First-principles data

Task: estimate the r²SCAN+rVV10 result for the etch step (*Si)2GeCl2 + HCl(g) → (*Si)GeCl3 + *SiH (HCl breaking the Ge-Si back bond; once the site has reacted with 1 Cl2; Ge in place of the reacting Si atom) on Cl-terminated Si(100)-(2×1), one Cl per dimer atom (1.18 nm² cell) (remark: not checked against measurements; includes the strain of a crowded layer).
Answer: adsorption energy before reaction (negative if bound) -0.27 eV and ΔE from the separated reactants to the product -0.73 eV

Task: estimate the r²SCAN+rVV10 result for the reaction In(CH3)3(g) + H* → In(CH3)2* + CH4(g) (exchange with a surface group; the molecule's C atom bonds to the surface group's H atom, and the rest of the molecule stays on the surface) at a surface N adatom on H-covered GaN(0001)-2×2 with N adatoms (1.05 nm² cell) (remark: not checked against measurements).
Answer: adsorption energy before reaction (negative if bound) -0.93 eV, reaction energy from separated reactants to separated products -0.85 eV, energy change from separated reactants to products still adsorbed on the surface -1.12 eV and E$_{des}$ of the gaseous product 0.27 eV

Task: estimate the HSE06-D3(BJ)//r²SCAN+rVV10 with a ωB97M-V cluster correction result for the etch step (*O)3Si(OH) + H2O(g) → (*O)2Si(OH)2 + *OH (H2O breaking the Si-O back bond) on TMS-functionalized amorphous SiO$_2$ with 2.1 O-TMS groups/nm² and 2.1 OH groups/nm² (at the Si that starts bonded to O at 1.60, O at 1.61, O at 1.62 and O at 1.65 Å, whose 1.65 Å bond breaks, 1.45 nm² cell) (remark: not checked against measurements; one patch of a glass that a learned potential made; one site of one small amorphous model).
Answer: reactant adsorption energy (negative if bound) -0.48 eV and reaction energy ΔE$_r$ (product relative to isolated reactants) -0.05 eV

Task: estimate the r²SCAN+rVV10 result for the etch step CH3Cl(g) → CH3 (on 1 O) + Cl (on 1 Hf) (CH3Cl breaking its C-Cl bond) on clean ($\bar{1}$11)-oriented slab of monoclinic HfO$_2$ (1.31 nm² cell) (remark: not checked against measurements).
Answer: adsorption energy before reaction (negative if bound) -0.82 eV and ΔE from the separated reactants to the product -1.92 eV

Q: What does rev-vdW-DF2//r²SCAN+rVV10 give for the reaction Hf(NMe2)4 → Hf(NMe2)3* + NMe2* (dissociative adsorption) on bare Ge(100), with buckled dimers (p(2×2)) (1.28 nm² cell) (remark: not checked against measurements)?
A: The adsorption energy before reaction (negative if bound) is -2.25 eV and the ΔE$_{rxn}$ from the separated reactants to the product is -1.93 eV.

Task: estimate the ωB97M-V//r²SCAN+rVV10 result for the reaction SiCl4(g) + H* → SiCl3* + HCl(g) (exchange with a surface group; the two bonds swap partners) at a surface Ge atom next to Si on Si(001)-(2×1):H (2.36 nm² cell) (remark: not checked against measurements).
Answer: adsorption energy before reaction (negative if bound) -0.37 eV and reaction energy from separated reactants to separated products 0.23 eV

Task: estimate the r²SCAN+rVV10 result for the etch step *In + *OH + HF(g) → *In-F + H2O(g) (HF turning OH into H2O, with its F going to In; once the site has reacted with 1 HF) on pristine amorphous InGaZnO$_4$ surface (1.16 nm² cell) (remark: not checked against measurements; one patch of a glass that a learned potential made).
Answer: adsorption energy before reaction (negative if bound) -0.50 eV, reaction energy from the separated reactants to the separated products -0.04 eV, reaction energy with products still adsorbed, relative to the separated reactants -0.41 eV and desorption energy (E$_{des}$) of the gas-phase product 0.37 eV

Q: What does ωB97M-V//r²SCAN+rVV10 give for the reaction O-H* + SiH3(NiPr2) → O-SiH3* + HNiPr2 (first ligand exchange) on hydroxylated α-Al$_2$O$_3$(0001) with 15.3 bridging OH/nm² (1.37 nm² cell) (remark: not checked against measurements)?
A: The adsorption energy before reaction (negative if bound) is -0.74 eV, the reaction energy from separated reactants to separated products is -0.66 eV, the ΔE$_{rxn}$ from the separated reactants to the separated products, at the most favourable site found is -0.86 eV, the energy change from separated reactants to products still adsorbed on the surface is -1.31 eV and the E$_{des}$ of the gaseous product is 0.65 eV.